Calculated properties

When Bi2MgAlO6 (P2_1/c, monoclinic) is calculated with HSE, the sizes of the largest moments within atomic spheres (O) is 0.14 μB.